Simulation summary

At the PET-OMat-S+D3(BJ) (machine-learned potential) level, CdP$_{4}$ (#14) shows an enthalpy of formation of -0.06 eV per atom. According to rev-vdW-DF2, an atomically thin sheet of Hf$_{2}$TiS$_{3}$Se$_{3}$ (#8) (thickness 1 layer) has an enthalpy of formation of -1.38 eV per atom. According to DFT-PBE, CoCu (#10) (remark: doubtful: it includes the strain energy of another functional's geometry) has an enthalpy of formation of 0.17 eV per atom. At the PET-OMat-S (machine-learned potential) level, Sr$_{2}$LaTaAs$_{4}$ (#12) shows an enthalpy of formation of -0.97 eV per atom. According to DFT-PBE, YScN$_{2}$ (#123) (remark: doubtful: it includes the strain energy of another functional's geometry) has an enthalpy of formation of -1.73 eV per atom. According to DFT (LDA), HfZrTiN$_{3}$ (#156) has an enthalpy of formation of -2.16 eV per atom. According to DFT-PBEsol, ThReB4 (Cmmm) has an enthalpy of formation of -0.59 eV per atom. At the RPBE level, Na4Li2MnCl8 (I4/mmm) (remark: doubtful: it includes the strain energy of another functional's geometry) shows an enthalpy of formation of -1.63 eV per atom. According to PET-MAD-S 1.6+D3(BJ) (machine-learned potential), ordered In$_{0.5}$Ga$_{0.5}$S (#156) has an enthalpy of formation of -0.77 eV per atom. At the DFT-PBEsol level, LaYSc2O6 (Cm) (remark: doubtful: it includes the strain energy of another functional's geometry) shows an enthalpy of formation of -3.54 eV per atom. According to PET-OMat-S (machine-learned potential), Zn$_{2}$CdS$_{3}$ (#36) has an enthalpy of formation of -0.76 eV per atom. According to MS2, Ti2NbRu3 (Cmmm) (remark: doubtful: it includes the strain energy of another functional's geometry) has an enthalpy of formation of -0.59 eV per atom.